Computed values

## NbRh5, (100) film, about 8 Å thick, with Ta for the outermost Nb
rMS-RPBEl results
electronic density of states near the Fermi level (within about 0.2 eV): 1.250 states/eV per atom

## FeCo2Al8 (001) [Immm, #71], d_slab = 15.9 Å
DFT (PBEsol) results
remark: not the ground state
electronic density of states near the Fermi level (within about 0.2 eV): 0.362 states/eV per atom
spin polarization P close to the Fermi level: 4.74 %
highest spin magnetic moment among all atomic sites: 0.622 μB

## RhCo [P4/mmm], (110) surface, 9.2 Å film
HISS results
remark: doubtful: the run may have ended in a false, metastable or unconverged electronic or spin state
electronic density of states near the Fermi level (within about 0.2 eV): 0.238 states/eV per atom
spin polarization P close to the Fermi level: -44.56 %
highest spin magnetic moment among all atomic sites: 2.512 μB

## Fe4CoAl2 (0001) [R-3m, #166], d_slab = 11.5 Å
hybrid DFT (HSE06) results
electronic density of states near the Fermi level (within about 0.2 eV): 0.330 states/eV per atom
spin polarization P close to the Fermi level: -20.10 %
highest spin magnetic moment among all atomic sites: 3.061 μB

## YCoRuGe2 (100) [I-4m2, #119], d_slab = 8.1 Å
DFT (PBEsol) results
electronic density of states near the Fermi level (within about 0.2 eV): 0.783 states/eV per atom

## ZrTi2Nb2N5 [I4mm, #107]
HSEsol results
electronic density of states near the Fermi level (within about 0.2 eV): 0.329 states/eV per atom

## Pt7Sn3 (100) [C2/m, #12], d_slab = 15.2 Å
hybrid DFT (HSE06) results
electronic density of states near the Fermi level (within about 0.2 eV): 0.239 states/eV per atom

## Sc4Co2Au (0001) [R-3m, #166], d_slab = 21.3 Å
WC results
electronic density of states near the Fermi level (within about 0.2 eV): 0.637 states/eV per atom

## ordered YIn0.2Al0.8 [P4/mmm, #123]
hybrid DFT (HSE06) results
electronic density of states near the Fermi level (within about 0.2 eV): 0.296 states/eV per atom

## TiTa2Ge3Si3 (001) [C2, #5], d_slab = 6.7 Å
DFT (PBEsol) results
electronic density of states near the Fermi level (within about 0.2 eV): 0.963 states/eV per atom

## V2MoMn [F-43m, #216]
DFT (PBEsol) results
electronic density of states near the Fermi level (within about 0.2 eV): 0.545 states/eV per atom
average band velocity magnitude at E_F: 4.931 10⁵ m/s
G_H: 98.50 GPa
Young's modulus E in the Hill approximation: 261.0 GPa
C11: 446.4 GPa
C12: 149.7 GPa

## Sn3Se4 (001) [C2/m, #12], d_slab = 12.4 Å
TM results
electronic density of states near the Fermi level (within about 0.2 eV): 0.158 states/eV per atom

## CaHgSn [P63mc], (10-10) surface, 12.5 Å film
DFT (r2SCAN) results
electronic density of states near the Fermi level (within about 0.2 eV): 0.384 states/eV per atom

## YTi2Ga2 [I4/mmm, #139]
DFT (PBEsol) results
electronic density of states near the Fermi level (within about 0.2 eV): 1.054 states/eV per atom
spin polarization P close to the Fermi level: -5.96 %
G_H: 46.78 GPa
Young's modulus E in the Hill approximation: 120.6 GPa
C11: 117.2 GPa
C12: 84.34 GPa

## Pd4Ni2Ge2Si (010) [Amm2, #38], d_slab = 5.4 Å
N12 results
electronic density of states near the Fermi level (within about 0.2 eV): 0.450 states/eV per atom

## Ca2Ir2InSn3 [Cm]
hybrid DFT (HSE06) results
electronic density of states near the Fermi level (within about 0.2 eV): 0.314 states/eV per atom